{"compound": "SnF4 (001)", "system": "reaction Sn(dmae)3* + F* → Sn vacancy + SnF(dmae)3(g) (dmae = 2-dimethylaminoethoxide) at a top Sn atom (originally bonded to 6 F), lateral cell area of 1.65 nm²", "method": "rev-vdW-DF2//r²SCAN+rVV10", "remark": "not checked against measurements; a state may be metastable; crowded by its periodic images", "ΔE_des of the etch product [eV]": 4.75}
{"compound": "MnCl2 (10-14)", "system": "reaction MnI* + Cl* → Mn vacancy + MnClI(g) at a top Mn atom (originally bonded to 5 Cl), lateral cell area of 1.58 nm²", "method": "r²SCAN+rVV10", "remark": "not checked against measurements", "ΔE_des of the etch product [eV]": 2.78}